With LC-ωPBE-D3(BJ)/SMD//B3LYP-D4, we obtain for Si–H bond cleavage in the silicon cluster model SiH(SiH₃)₂-H by OH⁻ in aqueous solution (1 further explicit water, etchant at 1 mol/L, associative path) (remark: this method missed its lab check; the change with temperature is unreliable; with so few waters the separated reactants lie too high, so the etchant seems too reactive) a base-10 logarithm of the per-bond Eyring rate in s⁻¹ at 80 °C and an etchant concentration of 1 mol L⁻¹ of 4.6.

Calculations on the wet-etch reaction in which aqueous HF₂⁻ breaks the Si-Si bond of silicon modeled as a SiH₂(OH)-Si(OH)₃ cluster (3 further explicit waters, etchant at 1 mol/L, associative path) with PBE0-D3(BJ)/SMD//B3LYP-D4 (remark: this method missed its lab check; the change with temperature is unreliable; B3LYP-D4 and ωB97M-V disagree, so the saddle may be misplaced) yield a base-10 logarithm of the per-bond Eyring rate in s⁻¹ at 80 °C and an etchant concentration of 1 mol L⁻¹ of -2.7.

With ωB97M-V/C-PCM//B3LYP-D4, we obtain for the wet-etch step in which aqueous OH⁻ breaks the Si-O bond of the SiO₂ cluster model Si(OH)₃-OSi(OH)₃ (1 further explicit water, etchant at 1 mol/L, associative path) (remark: this method missed its lab check; the change with temperature is unreliable; with so few waters the separated reactants lie too high, so the etchant seems too reactive) a base-10 logarithm of the per-bond Eyring rate in s⁻¹ at 80 °C and an etchant concentration of 1 mol L⁻¹ of 5.3.

With r2SCAN-D4/SMD//B3LYP-D4, we obtain for the aqueous cleavage of the Si-N bond of SiF3-NHSiH3 (a cluster model of silicon nitride) by water (helped by acetic acid) (3 further explicit waters, etchant at 1 mol/L, associative path) (remark: this method missed its lab check; the change with temperature is unreliable; ωB97M-V's Si-N barriers are far below those from measured etch rates) a base-10 logarithm of the per-bond Eyring rate in s⁻¹ at 80 °C and an etchant concentration of 1 mol L⁻¹ of 7.7.

Calculations on the aqueous cleavage of the Si-O bond of SiF2-O in the ring SiF2O(SiH2O)4 (a cluster model of SiO2) by acid hydrolysis with H3O⁺ (3 further explicit waters, etchant at 1 mol/L, associative path) with r2SCAN-D4/SMD//B3LYP-D4 (remark: this method missed its lab check; the change with temperature is unreliable; probably too high, as the hydronium must stay beside the bond) yield a base-10 logarithm of the per-bond Eyring rate in s⁻¹ at 80 °C and an etchant concentration of 1 mol L⁻¹ of 0.0 and a base-10 logarithm of the per-bond Eyring rate in s⁻¹ at 160 °C and an etchant concentration of 1 mol L⁻¹ of 0.3.

With LC-ωPBE-D3(BJ)/SMD//B3LYP-D4, we obtain for Si-O bond cleavage in Si(OH)₃-OH by HF₂⁻ in aqueous solution (3 further explicit waters, etchant at 1 mol/L, associative path) (remark: this method missed its lab check; the change with temperature is unreliable) a base-10 logarithm of the per-bond Eyring rate in s⁻¹ at 80 °C and an etchant concentration of 1 mol L⁻¹ of 3.1.

Calculations on the HCl-assisted H₂O₂ oxidation of the Si-Si bond of the Si model cluster Si(OH)₃-SiH₃ in aqueous solution (3 further explicit waters, etchant at 1 mol/L, its parts already together, multistep oxidation) with LC-ωPBE-D3(BJ)/SMD//B3LYP-D4 (remark: this method missed its lab check; the change with temperature is unreliable) yield a log10 of the per-bond transition state theory rate in s⁻¹ at 80 °C with 1 M preformed etchant complex of -4.6.

Calculations on the wet-etch step in which aqueous OH⁻ breaks the Si-H bond in silicon native oxide (modeled as the cluster Si(OSiH₃)₃-H) (3 further explicit waters, etchant at 1 mol/L, associative path) with ωB97M-V/C-PCM//B3LYP-D4 (remark: this method missed its lab check; the change with temperature is unreliable) yield a base-10 logarithm of the per-bond Eyring rate in s⁻¹ at 80 °C and an etchant concentration of 1 mol L⁻¹ of 3.5.

With r2SCAN-D4/SMD//B3LYP-D4, we obtain for Ga-O bond scission by aqueous OH⁻ in Ga(OH)₂(H₂O)-OSi(OH)₃ (a model cluster for Ga silicate) (3 further explicit waters, etchant at 1 mol/L, hydrolysis) (remark: this method missed its lab check; the change with temperature is unreliable; the metal has fewer neighbors than in many solids, so may react far more easily than its film; the metal may hold too few waters; ωB97M-V's barriers on metals are below measured ones; forms with a further bridge, which can be much lower, were left out) a base-10 logarithm of the per-bond Eyring rate in s⁻¹ at 80 °C and an etchant concentration of 1 mol L⁻¹ of 5.5.

Calculations on the Si-H cleavage reaction between F⁻(aq) and the Si(GeH₃)(OH)₂-H cluster model of SiGe (3 further explicit waters, etchant at 1 mol/L, associative path) with r2SCAN-D4/SMD//B3LYP-D4 (remark: this method missed its lab check; the change with temperature is unreliable) yield a base-10 logarithm of the per-bond Eyring rate in s⁻¹ at 80 °C and an etchant concentration of 1 mol L⁻¹ of 3.1.

Calculations on Si-O bond breaking by HF(aq) in SiO₂ modeled as a Si(OH)₂F-OSiH₃ cluster (3 further explicit waters, etchant at 1 mol/L, associative path) with r2SCAN-D4/SMD//B3LYP-D4 (remark: this method missed its lab check; the change with temperature is unreliable) yield a base-10 logarithm of the per-bond Eyring rate in s⁻¹ at 80 °C and an etchant concentration of 1 mol L⁻¹ of 5.8.

With LC-ωPBE-D3(BJ)/SMD//B3LYP-D4, we obtain for the cleavage of the Si–N bond of the silicon nitride cluster model Si(NH₂)₂(OH)-NHSiH₃ by H₃PO₄ in aqueous solution (3 further explicit waters, etchant at 1 mol/L, associative path) (remark: this method missed its lab check; the change with temperature is unreliable; probably overstates the barrier, as another protonated group would leave first; ωB97M-V's Si-N barriers are far below those from measured etch rates) a base-10 logarithm of the per-bond Eyring rate in s⁻¹ at 80 °C and an etchant concentration of 1 mol L⁻¹ of 4.9 and a base-10 logarithm of the per-bond Eyring rate in s⁻¹ at 160 °C and an etchant concentration of 1 mol L⁻¹ of 6.3.